DFT results

When a metal with a share of the trapped electrons at interstitial H (charge -1; with two electrons trapped on metals) in amorphous multicomponent oxide with In, Ga and Zn cations in a mole ratio of 1:3:2 is calculated with LAK ΔSCF on r²SCAN geometries (remark: not checked against measurements; a learned potential made the glass; without the cell's charged background, about 0.2 eV higher per unit of positive charge; some sites may ionize in a larger cell; some sites include a lasting rearrangement of the glass; most sites are probably less stable than at charge +1), the In 3d core-level shift (CLS) averaged over 27 In sites and referenced to the mean In binding energy in the defect-free film is -0.43 eV, the ΔE$_{B}$(In 3d) relative to the In average in the defect-free film (minimum of 27 In sites) is -0.87 eV, the XPS binding-energy shift of In 3d from the indium average in the defect-free film (highest value among 27 sites where the probed atom is In) is 0.13 eV, the In 3d core-level shift (CLS) averaged over the 7 sites with 3 O as bonded neighbours and referenced to the mean In binding energy in the defect-free film is -0.49 eV, the In 3d core-level shift (CLS) averaged over the 13 sites with 4 O as bonded neighbours and referenced to the mean In binding energy in the defect-free film is -0.40 eV and the In 3d core-level shift (CLS) averaged over the 6 sites with 5 O as bonded neighbours and referenced to the mean In binding energy in the defect-free film is -0.40 eV.